| Crystal | Symmetry | System | Functional | E(ε) − E(0) [meV/atom] | Average in-plane normal stress (+ tensile, − compressive) [GPa] |
|---|---|---|---|---|---|
| magnesium orthovanadate (Mg3V2O8) | Cmce | under biaxial strain of +0.5% in the (100) plane | r2SCAN+rVV10 | 0.443 | 1.301 |